Computed values

* InGaZnO₄ (amorphous), O atom (neighbours Ga at 1.95 Å (which has 5 O), Zn at 2.06 Å (4 O), In at 2.12 Å (5 O), In at 2.29 Å (5 O); 1.58 Å from the defect) at an O vacancy (charge +2; the missing O was bonded to 1 In, 1 Ga and 2 Zn; nearest metals Ga at 2.0 Å, Zn at 2.1 Å, Zn at 2.2 Å, In at 2.4 Å and Ga at 3.5 Å), 1 eV broadening, energy scale calibrated to ZnO's measured peak: r2SCAN with half a core hole (remark: such values missed their lab check; a learned potential made the glass) O K-edge XANES peak energy (peak 5 of 5) 544.6 eV
* RuAl bicrystal (CsCl structure type) with Al atoms replaced by P at its Σ9 (221)[11̄0] symmetric tilt boundary, 1.25 solute atoms per nm²: RPBE (remark: not checked against measurements) segregation energy from the same sort of site in bulk RuAl (negative if bound) at the most stable site -0.62 eV